Within HSE06 ΔSCF on r²SCAN+rVV10 geometries, a C atom (in a molecule with no bond to the surface; bonded to 2 H and 2 C; one of 2 alike) of intact adsorbed Ru(EtCp)2 on β-Si3N4(0001) (6.0 NH2/nm², 6.0 NH/nm²) (surface coverage 0.67 nm⁻²) (remark: its lab check passed, but had no case like this) is found to have a C 1s binding energy (referenced to the vacuum level of the adsorbate-free surface, calibrated to one measured line) of 289.44 eV.
Within G0W0@ωB97X-D3(BJ)//ωB97X-D3(BJ), gaseous BiBr (name: bismuth monobromide) (remark: not checked against measurements) is found to have an electron binding energy of occupied level 7, numbered downward from the highest with degenerate levels taken together of 23.7 eV.
H-terminated Ge(110) (one H per top Ge atom) with 6.6 H per nm² replaced by Br (1.36 nm^2 surface supercell) was studied in HSE06//r²SCAN+rVV10 (remark: r2SCAN+rVV10 missed its lab check on level shifts), where its vacuum level offset between the modified and unmodified surfaces (modified minus unmodified), referenced to the bulk-like region of the slab equals 1.36 eV.
Within r²SCAN-D4/SMD//B3LYP-D4, the aqueous cleavage of the Ga-N bond of Ga(OH)F(H2O)-NHGa(OH)2(H2O) (a cluster model of GaN) by H2O2 (keeping its O-O bond) (3 further explicit waters, etchant at 1 mol/L, a path on which the metal first binds the new group) (remark: this method missed its lab check; the change with temperature is unreliable; the metal has fewer neighbors than in many solids, so may react far more easily than its film; the metal may hold too few waters; ωB97M-V's barriers on metals are below measured ones; forms with a further bridge, which can be much lower, were left out) is found to have a log10 of the pseudo-first-order Eyring rate constant per bond in s⁻¹ at 80 °C and 1 mol/L etchant of 2.5.
Within LAK on r²SCAN geometries, an O atom (bonded to 1 Ga and 3 Zn; 3.12 Å from the defect) at an O vacancy (charge 0; the missing O was bonded to 3 Ga; nearest metals Ga at 1.4 Å, Ga at 1.7 Å, Ga at 2.4 Å, Zn at 3.4 Å and Zn at 3.7 Å) in a-GaZnO (Ga:Zn = 1:2) (remark: such values missed their lab check; a learned potential made the glass; includes a lasting rearrangement of the glass) is found to have a ¹⁷O quadrupole coupling constant (C_Q) of -1.88 MHz.
Within RPBE + harmonic transition-state theory on rescaled r²SCAN geometries and vibrations, migration of the fluorine interstitial in hafnium diboride (space group P6/mmm) (parallel to the (001) plane, where diffusion is fastest, p(F2) = 1 bar, dilute limit, compound formation neglected) (remark: not checked against measurements) is found to have a log10 permeability in atoms/(m·s) at 100 °C of -48.7, a log10 permeability in atoms/(m·s) at 400 °C of -18.9 and a log10 permeability in atoms/(m·s) at 800 °C of -5.1.
Sn on Ga's site next to a vacancy of As in zinc-blende GaAs (space group F-43m) (charge +1, spin 1/2, about Cs symmetry, nucleus: Ga with 4 As at 2.45 to 2.47 Å, 4.15 Å from the atom with the most spin) was studied in r²SCAN on HSE06 geometries (remark: this charge is never the stable one; the isotropic part lacks core polarization; in a test radical the isotropic part was over 25% off the all-electron value), where its Fermi contact term for ⁶⁹Ga equals 138 MHz and its dipolar hyperfine coupling T(⁶⁹Ga) (A∥ = A_iso + 2T) equals 6.11 MHz.
A surface Mo atom (bonded to 10 Mo, and to Ni of the adsorbate; level with the adsorbate-free surface's top heavy atom) beside intact adsorbed NiCp2 on Mo(110) (clean surface) (surface coverage 0.89 nm⁻²) was studied in r²SCAN on r²SCAN+rVV10 geometries (remark: partly dissociated, with a bond stretched by over 18%; at best metastable, as a reacted form is lower), where its initial-state Bader charge of Mo (no core hole) equals 0.04 e and its net Bader charge of the core-ionized molybdenum atom, core-hole charge included equals -0.41 e.
Within r2SCAN, a Zn atom (bonded to 4 O; 3.59 Å from the defect) at an O vacancy (charge +2; the missing O was bonded to 2 Ga and 2 Zn; nearest metals Ga at 1.9 Å, Zn at 2.4 Å, Ga at 2.4 Å, Zn at 2.5 Å and Zn at 3.6 Å) in amorphous InGaZnO_x (In/Ga/Zn molar ratio 2/1/3) (remark: such values missed their lab check; a learned potential made the glass; includes a lasting rearrangement of the glass) is found to have a C_Q(⁶⁷Zn) of 18.0 MHz and a ηQ of 0.62.
interstitial carbon near the interface between nitrided SiO2 and 4H-SiC(11-20) (d = 0.1 Å from interface 2 (a-SiO2 side), H_1N_1Si_1 neighbour shell at q = +2, O_1Si_2 at q = -2) was studied in HISS (remark: one site in one model; the defect moves or rebonds away from this site; the same calculation in HSE06 missed its lab check), where its position of the +2/+1 charge transition level relative to the valence-band maximum of 4H-SiC equals 0.42 eV and its position of the +1/0 charge transition level relative to the valence-band maximum of 4H-SiC equals 0.46 eV.
An O atom (bonded to 1 In, 1 Ga and 2 Zn; to 1 Ga and 2 Zn without the defect; 3.68 Å from the defect) at an O vacancy (charge 0; the missing O was bonded to 1 In, 1 Ga and 2 Zn; nearest metals Ga at 1.7 Å, Zn at 2.0 Å, In at 2.4 Å, Zn at 2.5 Å and Ga at 3.2 Å) in amorphous InGaZnO_x (In/Ga/Zn molar ratio 3/2/1) was studied in r2SCAN (remark: such values missed their lab check; a learned potential made the glass), where its ¹⁷O quadrupole coupling constant (C_Q) equals 3.59 MHz and its ηQ equals 0.75.
A Ga atom (bonded to 4 O at 1.81 to 1.88 Å) in amorphous Ga-Zn oxide (Ga:Zn = 2:1) (defect-free, quenched sample 4) was studied in r²SCAN with semicore states (remark: such values missed their lab check; a learned potential made the glass), where its nuclear quadrupole coupling constant C_Q of ⁷¹Ga equals -19.0 MHz.
The etch step *ReBr3 + *Br → ReBr4(g) (the Re is an adatom, and takes Br from the terrace) on Re(0001) with 3.8 Br per nm² on its terrace (1.05 nm² cell) was studied in rev-vdW-DF2//r²SCAN+rVV10 (remark: not checked against measurements; a structure isn't fully relaxed; other bonds change too), where its activation barrier equals 0.22 eV.
solution-phase (water) cleavage of the Si–C bond in the SiC or SiCO model cluster Si(OH)F2–CH2SiH3 by two HF (associative route in 1 M pre-associated etchant with 3 extra explicit solvent waters) was studied in ωB97M-V/SMD//B3LYP-D4 (remark: this method missed its lab check), where its ΔG(separated reactants → reactant complex) at 25 °C equals 30.6 kJ mol⁻¹, its first transition-state Gibbs energy referenced to infinitely separated reactants (silicon–fluorine bond formation and 4 hydrogen transfers, 25 °C) equals 44.7 kJ mol⁻¹, its ΔG for forming the first intermediate, an adduct, from the separate reactants at 25 °C equals 21.9 kJ mol⁻¹, its free energy of the Si–F bond-forming/H-transfer transition state TS2 at 25 °C relative to the reactants at infinite separation equals 47.2 kJ mol⁻¹, its relative free energy at 25 °C of the adduct formed as the second intermediate, with the sum of the isolated reactants set to zero equals 31.4 kJ mol⁻¹ and its Gibbs energy of the third transition state relative to the separated reactants (Si-C breaks and 3 H transfers, 25 °C) equals 132.7 kJ/mol.
the reaction Ru(cymene)(chd)* + O* → Ru(cyclo[CH2CHCHCHCHCH])(cymene)* + OH* on Ru(0001) precovered with 7.5 O per nm² (1.59 nm² cell, chd: 1,3-cyclohexadiene, cymene: p-cymene) was studied in RPBE//rev-vdW-DF2 (remark: includes a transfer of charge that depends on the cell, and is probably overstated), where its activation energy Ea (reference: reactants adsorbed separately) equals 1.12 eV.
Within LAK on r²SCAN geometries, an O atom (bonded to 3 In and 1 Zn at 1.96 to 2.19 Å) in amorphous InGaZnO_x (In/Ga/Zn molar ratio 2/1/2) (defect-free quenched configuration #6) (remark: such values missed their lab check; a learned potential made the glass) is found to have a ¹⁷O quadrupole coupling constant (C_Q) of 1.88 MHz.